[DFT-PBEsol] Sn2SiGe2 [Imm2]: average volume per atom = 26.6 Å³ per atom
[rVV10] NbW2S4Te2 [Cm], at 1.5 GPa: calculated band gap Eg = 0.00 eV
[DFT-r2SCAN] CoCu3Al2 [Cmmm]: average volume per atom = 12.0 Å³ per atom
[DFT (LDA)] GaAl4PAs4 [Imm2]: direction-averaged hole mass mh (harmonic mean) = 0.232 m0, modulus of rigidity (Hill average) = 44.80 GPa, VRH Young's modulus = 112.5 GPa, Poisson's ratio (Voigt–Reuss–Hill average) = 0.256, calculated Vickers hardness (empirical relation) = 6.764 GPa
[DFT-HSE06] SrNiSi2 [R-3m]: wavenumber of the lowest-lying optical phonon at the Brillouin zone centre (negative if imaginary) = 124.1 cm-1
[PET-OMat-S (machine-learned potential)] Al4N3P [Cm]: modulus of rigidity (Hill average) = 82.64 GPa, VRH Young's modulus = 207.9 GPa, Poisson's ratio (Voigt–Reuss–Hill average) = 0.258, calculated Vickers hardness (empirical relation) = 12.48 GPa, polycrystalline longitudinal elastic wave velocity vl = 9.306 km s⁻¹, vt (polycrystal) = 5.317 km s⁻¹
[PBEsol+D3(BJ)] SnSiO4 [P1] (remark: doubtful: it includes the strain energy of another functional's geometry): E_f = -2.10 eV/atom
[HSEsol] Cu2ScGaSe4 [I-42m]: calculated minimum direct band gap = 2.020 eV